Calculated properties

With r²SCAN, we obtain for Pd$_2$VGa in #139 a theoretical density of 9.53 g/cm³, a ΔE vs. competing phases of 21 meV per atom, a cohesive energy of 4.40 eV per atom and a total DOS at the Fermi energy of 0.23 per eV per atom. Calculations on Nb$_2$CN in #121 with r²SCAN yield a net magnetic moment μ of 0.00 μ_B/atom. Calculations on LiZnAl$_3$P$_4$ in #115 with r2SCANh yield an enthalpy of formation of -0.71 eV per atom. With r2SCAN+rVV10, we obtain for CsTaS$_3$ in #36 a theoretical density of 4.94 g/cm³, a ΔE vs. competing phases of -41 meV per atom and a cohesive energy of 5.04 eV per atom. With GGA-PBE, we obtain for UCu$_2$Sn in #194 an atomic volume of 19.0 A^3/atom. With HSE, we obtain for Cs2NaGaF6 in I-4 a theoretical smallest direct band-gap energy E$_g$,dir of 7.78 eV. Calculations on kotoite-type magnesium orthoborate with PBE0 yield a theoretical energy band gap of 8.01 eV. With GGA-PBE, we obtain for AgAlSiS$_4$ in #7 an enthalpy of formation of -0.70 eV per atom. With r²SCAN, we obtain for Na$_2$B$_2$Te$_3$O$_{13}$ in #1 an enthalpy of formation of -1.52 eV per atom. Calculations on Li3RuZn2 in P4/mmm with r²SCAN yield a theoretical density of 4.36 g/cm³, a ΔE vs. competing phases of 87 meV per atom, a cohesive energy of 2.38 eV per atom and a total DOS at the Fermi energy of 0.46 per eV per atom. Calculations on Mn$_3$As$_2$ in #129 with r²SCAN yield a theoretical density of 5.10 g/cm³, a cohesive energy of 3.36 eV per atom and a total DOS at the Fermi energy of 0.11 per eV per atom. Calculations on LiCr$_2$F$_6$ in #150 with r2SCAN+U yield an enthalpy of formation of -2.96 eV per atom.